First-principles data

PBE run on Ta in Im-3m finished: density of electronic states g(E) within roughly 0.2 eV on either side of the Fermi level = 1.347 states/eV per atom, mean magnitude of the group velocity on the Fermi surface = 5.898 10⁵ m/s
PBE run on Fe7Pt in Im-3m, on the lattice of Fe7Co finished: density of electronic states g(E) within roughly 0.2 eV on either side of the Fermi level = 1.075 states/eV per atom, spin polarization around the Fermi energy = 6.28 %, maximum atom-resolved spin moment = 2.243 μB
rev-vdW-DF2 run on ordered SnS₀.₅Se₀.₂₅Te₀.₂₅ in Pm, No. 6, at the lattice parameters of Ge₄S₂SeTe finished: density of electronic states g(E) within roughly 0.2 eV on either side of the Fermi level = 0.076 states/eV per atom
PBE run on Fe₄N in Pm-3m, No. 221 finished: density of electronic states g(E) within roughly 0.2 eV on either side of the Fermi level = 0.976 states/eV per atom, spin polarization around the Fermi energy = -59.27 %, maximum atom-resolved spin moment = 2.940 μB; vs measured: ordered moment 2.01 μB (E2_1 cubic, for Fe, 3c site)
PBE run on ordered Hf₀.₂₅Ti₀.₇₅N in Pm-3m, No. 221, at the lattice parameters of HfCr₃N₄ finished: density of electronic states g(E) within roughly 0.2 eV on either side of the Fermi level = 0.413 states/eV per atom
PBE+D3(BJ) run on HfSe₂ in P6₃/mmc, No. 194, at 2 GPa finished: density of electronic states g(E) within roughly 0.2 eV on either side of the Fermi level = 0.194 states/eV per atom, enthalpy referenced to the octahedrally coordinated 1T polymorph = 176.5 meV per atom
LDA run on MoSiC₂ in R3m, No. 160 finished: density of electronic states g(E) within roughly 0.2 eV on either side of the Fermi level = 0.397 states/eV per atom, mean magnitude of the group velocity on the Fermi surface = 3.117 10⁵ m/s
PBE run on CrFeB₈ in P2/m, No. 10, ε_[100] = +3%, uniaxial finished: density of electronic states g(E) within roughly 0.2 eV on either side of the Fermi level = 0.246 states/eV per atom
optB88-vdW run on InSb in P4/nmm, No. 129 (remark: doubtful) finished: density of electronic states g(E) within roughly 0.2 eV on either side of the Fermi level = 0.511 states/eV per atom, mean magnitude of the group velocity on the Fermi surface = 7.650 10⁵ m/s
WC run on L21 MnFe₂Si finished: density of electronic states g(E) within roughly 0.2 eV on either side of the Fermi level = 1.004 states/eV per atom, mean magnitude of the group velocity on the Fermi surface = 1.297 10⁵ m/s, spin polarization around the Fermi energy = 98.20 %, maximum atom-resolved spin moment = 2.341 μB
LDA run on ordered Sn₀.₆₂₅Si₀.₃₇₅ in P1, No. 1, (001) biaxial strain, ε = -1.6% finished: density of electronic states g(E) within roughly 0.2 eV on either side of the Fermi level = 0.159 states/eV per atom, energy difference ΔE with respect to the unstrained lattice = 5.806 meV per atom, average in-plane stress (tensile positive) = -1.019 GPa
PBEsol run on W₂AuAl₅ in P4/mmm, No. 123, (001) biaxial strain, ε = +0.5% (remark: doubtful) finished: density of electronic states g(E) within roughly 0.2 eV on either side of the Fermi level = 0.210 states/eV per atom
LDA run on PbSi₂CGe₂ in P3m1, No. 156, +1.6% biaxial strain in (0001), no Poisson relaxation finished: density of electronic states g(E) within roughly 0.2 eV on either side of the Fermi level = 0.253 states/eV per atom
r2SCAN run on Zr₂MoRu₃Si₃ in Amm2, No. 38, ε_[100] = -2%, uniaxial finished: density of electronic states g(E) within roughly 0.2 eV on either side of the Fermi level = 0.571 states/eV per atom, energy difference ΔE with respect to the unstrained lattice = 2.876 meV per atom, uniaxial tensile stress (negative in compression) = -2.955 GPa
PBEsol run on AgMgN in P6₃/mmc, No. 194 (remark: doubtful) finished: density of electronic states g(E) within roughly 0.2 eV on either side of the Fermi level = 0.157 states/eV per atom
rSCAN run on L12 WCo₃ finished: density of electronic states g(E) within roughly 0.2 eV on either side of the Fermi level = 0.339 states/eV per atom, mean magnitude of the group velocity on the Fermi surface = 3.365 10⁵ m/s, spin polarization around the Fermi energy = -38.16 %, maximum atom-resolved spin moment = 0.478 μB
optB88-vdW run on ZrMoSi in P-62m, at 3 GPa finished: density of electronic states g(E) within roughly 0.2 eV on either side of the Fermi level = 1.051 states/eV per atom
LDA run on L12 FePd3 in Pm-3m finished: density of electronic states g(E) within roughly 0.2 eV on either side of the Fermi level = 0.972 states/eV per atom, mean magnitude of the group velocity on the Fermi surface = 2.860 10⁵ m/s, spin polarization around the Fermi energy = -48.86 %, maximum atom-resolved spin moment = 3.164 μB; vs measured: ordered moment 2.73 μB (Cu3Au type, for Fe, 300 K, neutron diffraction and magnetization)
WC run on cubic perovskite SrNbO₃ in Pm-3m, No. 221, uniaxially strained by -1.5% along [110], zero transverse strain (remark: doubtful) finished: density of electronic states g(E) within roughly 0.2 eV on either side of the Fermi level = 0.243 states/eV per atom
PBEsol+U run on LaBiTi2O6 in R32 finished: density of electronic states g(E) within roughly 0.2 eV on either side of the Fermi level = 0.382 states/eV per atom
PBE run on Nb₃VB₄ in Pm, No. 6 finished: density of electronic states g(E) within roughly 0.2 eV on either side of the Fermi level = 0.251 states/eV per atom
r2SCAN run on ZrCl₃ in P6₃/mcm, No. 193, (0001) biaxial strain, ε = +1.6% (remark: doubtful: the k-points may have missed a band edge, or a crossing of bands) finished: density of electronic states g(E) within roughly 0.2 eV on either side of the Fermi level = 0.059 states/eV per atom
PBEsol run on ordered Sn₀.₅Ge₀.₅ in R3m, No. 160, (0001) biaxial strain, ε = +1.5% finished: density of electronic states g(E) within roughly 0.2 eV on either side of the Fermi level = 0.129 states/eV per atom, energy difference ΔE with respect to the unstrained lattice = 3.678 meV per atom, average in-plane stress (tensile positive) = 1.388 GPa
PBEsol run on BO₂N in Pmm2, No. 25, at the lattice parameters of BC₂N finished: density of electronic states g(E) within roughly 0.2 eV on either side of the Fermi level = 0.201 states/eV per atom, mean magnitude of the group velocity on the Fermi surface = 3.056 10⁵ m/s
MS2 run on Ta2Co in I4/mcm finished: density of electronic states g(E) within roughly 0.2 eV on either side of the Fermi level = 0.883 states/eV per atom
PBEsol run on L10 TiGa in P4/mmm, No. 123, ε_[001] = +2.4%, uniaxial finished: density of electronic states g(E) within roughly 0.2 eV on either side of the Fermi level = 0.715 states/eV per atom, mean magnitude of the group velocity on the Fermi surface = 4.153 10⁵ m/s, energy difference ΔE with respect to the unstrained lattice = 3.423 meV per atom, uniaxial tensile stress (negative in compression) = 3.284 GPa
LDA run on AgAuSn₆Bi₂ in P2, No. 3 finished: density of electronic states g(E) within roughly 0.2 eV on either side of the Fermi level = 0.407 states/eV per atom
r2SCAN run on YAg₂P₂ in I4/mmm, No. 139 finished: density of electronic states g(E) within roughly 0.2 eV on either side of the Fermi level = 0.379 states/eV per atom
optB88-vdW run on Li in Im-3m finished: density of electronic states g(E) within roughly 0.2 eV on either side of the Fermi level = 0.474 states/eV per atom, mean magnitude of the group velocity on the Fermi surface = 8.410 10⁵ m/s, arithmetic mean of the Voigt and Reuss shear moduli = 4.65 GPa, modulus of elasticity (Hill average) = 12.57 GPa, single-crystal elastic constant C11 = 14.90 GPa, single-crystal elastic constant C12 = 13.85 GPa; vs measured: shear modulus 4.2 GPa (β (bcc, A2)), Young's modulus 11.7 GPa (bcc), C11 13.5 GPa (bcc, 298 K), C12 11.44 GPa (bcc, single crystal, 298 K)
r2SCAN run on Li₃Al₂ in R-3m, No. 166 finished: density of electronic states g(E) within roughly 0.2 eV on either side of the Fermi level = 0.182 states/eV per atom
PBEsol run on HfWCSi in R3m, -1% biaxial strain in the (0001) plane finished: density of electronic states g(E) within roughly 0.2 eV on either side of the Fermi level = 0.498 states/eV per atom, mean magnitude of the group velocity on the Fermi surface = 3.980 10⁵ m/s, energy difference ΔE with respect to the unstrained lattice = 2.018 meV per atom, average in-plane stress (tensile positive) = -2.089 GPa
revPBE run on ordered Mg₀.₅Cd₀.₅Te in P4/mmm, No. 123, ε_[001] = -0.5%, uniaxial finished: density of electronic states g(E) within roughly 0.2 eV on either side of the Fermi level = 0.222 states/eV per atom, mean magnitude of the group velocity on the Fermi surface = 4.328 10⁵ m/s